DFT results

Formula & Space group & Case & Method & Calculated minimum direct band gap [eV] \\
\hline
Ge3SiO8 & R-3 & +2.4% biaxial strain in the (0001) plane & r²SCAN+D3(BJ) & 1.753 \\
hexagonal ordered In$_{0.5}$Ga$_{0.5}$S & P-6m2 & - & PBE+D3 & 0.971 \\
cubic strontium zirconate & - & at 1.5 gigapascals & GW (G0W0 from PBE) & 5.275 \\
tetragonal Sr$_2$HfSnO$_6$ & I4/m & - & r2SCAN meta-GGA & 4.647 \\
hexagonal ordered W$_{0.25}$Mo$_{0.75}$Te$_2$ & P-6m2 & - & optB86b-vdW & 0.963 \\
tetragonal ordered Sc$_{0.5}$Al$_{0.5}$YN$_2$ & P-42m & - & DFT-LDA & 0.883 \\
orthorhombic GaB$_2$N$_3$ & Cmcm & - & rev-vdW-DF2 & 2.588 \\
β-germanium nitride & - & starting from the P63/m structure & HSE06@PBE & 3.599 \\
trigonal In$_3$Ga$_2$AlN$_6$ & P3m1 & - & TPSS & 0.398 \\
orthorhombic Cd$_2$HgS$_3$ & Imm2 & - & HSE06@PBE & 1.342 \\
trigonal ordered AlP$_{0.5}$As$_{0.5}$ & P3m1 & in the Ga$_2$PAs lattice & revTPSS & 2.207 \\
trigonal Cd$_4$Hg$_2$SeS$_5$ & P3m1 & (11-20) in-plane biaxial strain of +1.5% & HSEsol & 0.962 \\